DFT results

[LDA] AgGa₂LaZn (I4̄m2): mean atomic volume = 19.1 Å^3/atom
[LDA] KSTl (P3m1): mean atomic volume = 28.8 Å^3/atom
[PET-OMat-S (machine-learned potential)] Mn₂S₄Sn (Cmmm) (remark: without LO-TO splitting): top zone-centre optical mode = 290 cm^-1
[PET-MAD-S 1.6 (machine-learned potential)] CuIn₄Ni (P4/mmm), under 3 GPa pressure: min. optical phonon freq. at Γ (imag. as negative) = 74.18 cm^-1
[PBEsol] As₂CdCs₂Mg (P4̄m2): min. optical phonon freq. at Γ (imag. as negative) = 56.10 cm^-1
[HSE06+D3] HRhS₂ (Pmn2₁), under biaxial strain of +1% in the (010) plane: calculated Eg (direct) = 1.710 eV, strain energy Es = 1.859 meV atom⁻¹, half-trace of the in-plane stress tensor (compression negative) = 1.920 GPa
[PBEsol] AgCuSe₄SiZn (I4̄), under biaxial strain of -0.5% in the (100) plane: mean atomic volume = 22.0 Å^3/atom
[HSE06] BIn₄N₄Sb (R3m), under 3 GPa pressure: mean atomic volume = 15.9 Å^3/atom
[r2SCAN] CaO₂PbS (P4mm): density of states within about 0.2 eV of the Fermi energy = 0.159 states/eV per atom
[r2SCAN] C₄NbSi₂Ta (P3m1), -4.5% equibiaxial strain in (101̄0), other strain components zero: min. optical phonon freq. at Γ (imag. as negative) = 57.86 cm^-1
[SevenNet-0 (machine-learned potential)] Al₂InNP₂ (Cm) (remark: without LO-TO splitting): top zone-centre optical mode = 573 cm^-1
[PET-OMAD-S+D3(BJ) (machine-learned potential)] Al₃Ga₂P₂Sb₃ (R3m), under 1.5 GPa pressure: mean atomic volume = 23.8 Å^3/atom
[HSE06] F₂MgSr (R3̄m): c44 = 21.23 GPa
[WC] La₅O₁₂Si₂ (C2/m): calculated band gap = 0.00 eV
[PET-OMat-S (machine-learned potential)] Al₂GaSb₃ (Imm2): mean atomic volume = 30.2 Å^3/atom
[HSE12] Pt₂Si (I4/mmm), under biaxial strain of -1.2% in the (100) plane: density of states within about 0.2 eV of the Fermi energy = 0.199 states/eV per atom, mean Fermi speed = 12.80 10⁵ m/s, strain energy Es = 4.494 meV atom⁻¹, half-trace of the in-plane stress tensor (compression negative) = -3.921 GPa
[r2SCAN] SrCoAl6 (P4/mmm): phonon contribution to the basal-plane electrical resistivity at 300 K = 12.86 uOhm cm, phonon-induced electrical resistivity in the c direction at 300 K = 25.83 uOhm cm, electron-phonon coupling strength λ = 0.318, mean free path le of conduction electrons at 300 K = 9.722 nm
[rMS-RPBEl] Ga₃MoNbTi₃ (P4mm): density of states within about 0.2 eV of the Fermi energy = 1.046 states/eV per atom
[r2SCAN] As4Te3 (R-3m): mean atomic volume = 26.7 Å^3/atom
[r2SCAN] LuMo2Si2 (I4/mmm) (remark: without LO-TO splitting): top zone-centre optical mode = 481 cm^-1
[HSE06] FLuO (R3̄m): mean atomic volume = 12.5 Å^3/atom
[HSE06] AgInS2 (P-4m2): calculated band gap = 1.33 eV [lab value: AgInS2 (phase not stated): band gap 1.9 eV]
[rev-vdW-DF2] NZnZr₂ (Cmcm): density of states within about 0.2 eV of the Fermi energy = 0.502 states/eV per atom
[HSE06] Ac2YTl3Te6 (C2/m), -1% biaxial strain in the (010) plane: a-axis length = 8.046 angstrom, lattice parameter b = 14.15 angstrom, c = 8.499 angstrom, mass density = 6.949 g/cm3, mean NN distance = 3.233 angstrom, minimum first-shell coordination distance d_min of Te = 3.121 angstrom
[HSEsol] LiO₈ (C2): calculated band gap = 0.00 eV
[rVV10] CaTi2Pt2 (I4/mmm): mean atomic volume = 20.8 Å^3/atom
[r2SCAN] SZn (P3m1), under biaxial strain of -1% in the (112̄0) plane: min. optical phonon freq. at Γ (imag. as negative) = 27.64 cm^-1, average high-frequency dielectric constant = 5.428, static refractive index n(0) averaged over directions = 2.330 [lab value: unstrained SZn (zincblende, F-43m): electronic permittivity 5, refractive index 2.3]
[LDA] SeSn (P3m1) (remark: doubtful: it relaxed to a cell whose proportions differ from the given one's by over 8%): min. optical phonon freq. at Γ (imag. as negative) = 136.2 cm^-1
[GW (G0W0 from PBEsol)] KLaO₆Ti₂ (Imm2): calculated band gap = 3.57 eV
[r2SCAN+D3(BJ)-ATM] rhombohedral AlLaO₃ (R3̄c), under biaxial strain of -4.5% in the (0001) plane: strain energy Es = 71.19 meV atom⁻¹, half-trace of the in-plane stress tensor (compression negative) = -25.78 GPa
[HSE06] TaNb5N6 (P-62m): mean atomic volume = 10.5 Å^3/atom
[r2SCAN] NiSi2 (Fm-3m), +1% uniaxial strain along [110] (remark: without LO-TO splitting): top zone-centre optical mode = 344 cm^-1